Computed values

amorphous hydrogenated silicon carbide (a-SiC:H) containing 42 at.% hydrogen (Si₄₀C₄₄H₆₀ model), reaction Si-CH3 + H2S → Si-SH + CH4 of one molecule with one Si-CH3 bond, at one 1.86 Å bond picked as typical, with the attacked Si bonded to 4 C, and the leaving C to 3 H and 1 Si at angles of 107°, 113° and 114° to the bond, in the product by r²SCAN+rVV10 (remark: the glass is a bond-switching model) -> Bader charge on the attacked Si atom 2.69 e, Bader charge q of the S from the incoming molecule -0.69 e
rutile O₂Sn in P4₂/mnm, Al–Ta complex (Al_Sn–Ta_Sn), charge +1, spin 1/2, about Cs symmetry, nucleus: Ta with 6 O at 1.92 to 2.06 Å, part of the defect, 4.7 Å from the atom with the most spin by r²SCAN on HSE06 geometries -> site spin magnetisation (Voronoi-cell integration) -0.001 electrons
GaP(110) slab, otherwise clean, reaction SH* → S* + H* (decomposition of an adsorbed fragment; the group's H moves to a surface P atom that is three or more bonds from its site, and its S atom bonds to a surface Ga atom that is two bonds from its site) at two bonded surface atoms (Ga-SH and P-H), 1.25 nm² cell by rev-vdW-DF2//r²SCAN+rVV10 (remark: r2SCAN+rVV10 missed its lab check on barriers) -> Ea from the initial state of the path 0.64 eV, reverse activation barrier from an intermediate 0.03 eV
zincblende AsGa, As–Sn complex (As_Ga–Sn_Ga), charge 0, spin 1/2, about Cs symmetry, nucleus: As with 4 Ga at 2.44 to 2.45 Å, 5.56 Å from the atom with the most spin by HSE06 -> ⁷⁵As nuclear quadrupole coupling constant -13.4 MHz, ηQ 0.32, site spin magnetisation (Voronoi-cell integration) 0.014 electrons, s-projected spin magnetization within the atom's PAW sphere 0.002 electrons, PAW-sphere p spin population of the atom 0.006 electrons
gaseous Ru(OAc)3, name: tris(acetato)ruthenium by G0W0@ωB97X-D3(BJ)//ωB97X-D3(BJ) (remark: not checked against measurements) -> EB of occupied level 7 (numbered from the HOMO, degenerate levels grouped) 11.7 eV, EB of occupied level 8 (numbered from the HOMO, degenerate levels grouped) 12.0 eV, EB of occupied level 9 (numbered from the HOMO, degenerate levels grouped) 12.4 eV, EB of occupied level 10 (numbered from the HOMO, degenerate levels grouped) 12.7 eV, EB of occupied level 11 (numbered from the HOMO, degenerate levels grouped) 13.8 eV, EB of occupied level 12 (numbered from the HOMO, degenerate levels grouped) 14.2 eV
α-quartz SiO₂ (101̄0) slab, vicinal silanol coverage 7.6 nm⁻², etch step (*O)SiF3 + HF(g) → *OH + SiF4(g) (HF breaking the last Si-O back bond, with a neighbouring group of the surface as the proton's relay; once the site has reacted with 2 HF), 1.31 nm² cell by HSE06-D3(BJ)//r²SCAN+rVV10 with a ωB97M-V cluster correction (remark: r2SCAN+rVV10 missed its lab check on barriers; a higher saddle may lie on the way; other bonds change too; the saddle covers only a later part of the step; the saddle covers only part of the step) -> ΔE‡_rev (adsorbed products → TS) 0.55 eV
reaction SiH2I2* → SiHI2* + H* on Si-terminated PtSi(011) (axes b < a < c) precovered with 3.8 CH3 per nm², 1.58 nm² cell by harmonic transition-state theory on RPBE//rev-vdW-DF2 (remark: any barrier to entering the layer is left out) -> log10 of the reactive uptake coefficient at 300 °C, excluding site blocking by the layer -8.0
the aqueous cleavage of the Hf-O bond of Hf(OH)3-OY(OH)2(H2O) (a cluster model of doped or mixed HfO2) by H3PO4, 3 further explicit waters, etchant at 1 mol/L, a path on which the metal first binds the new group by ωB97M-V/SMD//B3LYP-D4 (remark: this method missed its lab check; the metal has fewer neighbors than in many solids, so may react far more easily than its film; the metal may hold too few waters; ωB97M-V's barriers on metals are below measured ones; forms with a further bridge, which can be much lower, were left out) -> ΔE‡_elec(gas) contribution to ΔG‡ (25 °C) 26.1 kJ/mol, continuum solvation contribution to the Gibbs energy of activation at 25 °C 18.6 kJ/mol, zero-point energy contribution to the Gibbs free energy of activation at 25 °C 0.7 kJ/mol, thermal enthalpy contribution to ΔG‡ at 25 °C -2.8 kJ/mol, −TΔS contribution to ΔG‡ at 25 °C 6.0 kJ/mol
pristine copper (100) substrate, Ge atom (in GeH3; bonded to 3 H, and to 4 Cu of the surface) of reacted GeH4 (split into GeH3 (on Cu) and H (on Cu)), coverage 0.99 per nm² by r²SCAN+rVV10 (remark: other products may be lower) -> minimum Ge–H bond length 1.53 Å, distance from Ge to its farthest bonded H neighbor 1.69 Å, min. Ge-Cu bond length (to surface) 2.48 Å, length of the longest bond from germanium to surface copper 2.49 Å, vertical offset Δz from the highest non-H atom of the pre-adsorption surface 1.7 Å
Si(001)-(2×1) surface terminated with hydrogen except at the reaction site, gain peak (mostly the symmetric Ge-H stretch of GeH3 bonded to Sn) in the infrared difference spectrum (after less before, reacting groups only, field normal to the surface, 20 cm-1 line width) of the step Ge2H6(g) → GeH3* + GeH3* (at the two atoms of one dimer (bare Si and bare Sn)), 2.4 nm² cell by r²SCAN+rVV10 (remark: the product may have lower forms) -> harmonic frequency 2123 cm⁻¹
hexagonal CSi in P6₃mc, Ge substituting for Si at the 90° Si-core basal Shockley partial, 4H polytype, Burgers vector 1/3⟨1-100⟩, line along ⟨11-20⟩, glide plane (0001), core structure: glide set, with the single-period reconstruction, one defect per 12.3 Å of line by HSE06 on r²SCAN geometries (remark: the same calculation in r2SCAN missed its lab check in Si) -> defect–dislocation interaction energy, attraction counted as positive, Fermi energy 0.76 eV above the valence band edge 0.30 eV, defect–dislocation interaction energy, attraction counted as positive, Fermi energy 2.61 eV above the valence band edge 0.30 eV
cubic CoSi in P2₁3, substrate-free layer, 1.1 nm thick, parallel to the (100) plane, 20 atomic layers, both faces Co/Si-terminated and cut 0.87 Å above the next Co/Si layer, with 5.2 Cl atoms/nm² adsorbed in an ordered layer on the top face, 300 K, current along the more conductive in-plane <100> axis by PBEsol + non-self-consistent spin-orbit coupling on rescaled r²SCAN geometries (remark: not checked against measurements; functionals differ widely on its moments) -> ballistic electrical conductance per unit width with a rigid -0.2 eV shift of the Fermi level 4.96 G₀/nm, ballistic electrical conductance per unit width with a rigid -0.1 eV shift of the Fermi level 3.85 G₀/nm, ballistic electrical conductance per unit width with a rigid +0.1 eV shift of the Fermi level 4.19 G₀/nm, ballistic electrical conductance per unit width with a rigid +0.2 eV shift of the Fermi level 3.41 G₀/nm
baddeleyite-type HfO₂, Sn–Li complex (Sn_Hf–Liᵢ), charge 0, spin 1/2, about C1 symmetry by DD-PBE0 on HSE06 geometries (remark: this charge is never the stable one) -> total spin-up minus spin-down population of the Hf atoms 0.07 electrons, total spin-up minus spin-down population of the Li atoms 0.02 electrons, total spin-up minus spin-down population of the O atoms 0.52 electrons, total spin-up minus spin-down population of the Sn atoms 0.39 electrons
gas-phase dissociation WCl₅(thf) → WCl₄(thf) + Cl, thf: tetrahydrofuran by PBE0-D3(BJ)//ωB97X-D3(BJ) (remark: not checked against measurements) -> BDE(0 K) 2.83 eV
F/Ru(0001) at a coverage of 4.0 atoms/nm², recoil ejection of F from the surface, kick along the outward normal to the F atom, which has 3 F-Ru bonds to the surface and lies 0.01 Å below the highest atom, 0.76 nm² cell at 0 K by r²SCAN molecular dynamics (remark: not checked against measurements) -> estimated outward kinetic energy of the ejected F atom after a recoil of 6.102 eV 1.92 eV
the reaction Al(CH3CH(CH2)CH3)2Cl* → Al(CH3CH(CH2)CH3)2* + Cl* on Al/Ru-terminated RuAl(110) by harmonic transition-state theory on r²SCAN+rVV10//rev-vdW-DF2 (remark: the same calculation in rev-vdW-DF2 missed its lab check on barriers; the slab's lower magnetic state isn't used) -> log10(k1/s⁻¹), forward step, T = 200 °C 9.4, log10(k1/s⁻¹), forward step, T = 300 °C 10.1, log10(k1/s⁻¹), forward step, T = 400 °C 10.5, log10 of the reverse rate constant in s⁻¹ at 300 °C, per site at unit coverages 10.7, log10 of the reactive uptake coefficient per gas-surface collision at T = 300 °C 0.0